Simulation summary

PBEsol ΔSCF on r²SCAN+rVV10 geometries gives a surface O atom (bonded to H and Hf, and to Mo of the adsorbate; accepting an H bond from O; 0.1 Å above the adsorbate-free surface's top heavy atom) beside intact adsorbed MoO2Cl2 on hydroxylated monoclinic HfO2(-111), with 2.3 terminal OH and 2.3 bridging OH per nm² (coverage 0.76 per nm²) (remark: its lab check passed, but had no case like this) an O 1s BE (vs. E_vac of the adsorbate-free surface, one-point calibration to experiment) of 536.83 eV and an E_B(O 1s) − E_B(substrate O 1s) of 1.48 eV.
HSE06 predicts that a substitutional vanadium dopant in diamond cubic elemental silicon (charge-state-specific ground-state geometry) has a ΔE_f (q = -1, E_F = E_VBM) at a hydrostatic volume change ΔV/V_0 = -1.5% of 63 meV, a ΔE_f (q = -1, E_F = E_VBM) at a hydrostatic volume change ΔV/V_0 = +1.5% of -64 meV, a ΔE_f at -2% biaxial strain in the (001) plane, lowest-energy defect orientation, q = -1, E_F = E_VBM of -21 meV, a ΔE_f at +2% biaxial strain in the (001) plane, lowest-energy defect orientation, q = -1, E_F = E_VBM of -299 meV, a formation energy at -1% strain under [110] uniaxial stress relative to the unstrained crystal, charge state -1, energetically most favourable orientation, Fermi level at the valence band maximum of -53 meV and a formation energy at +1% strain under [110] uniaxial stress relative to the unstrained crystal, charge state -1, energetically most favourable orientation, Fermi level at the valence band maximum of -68 meV.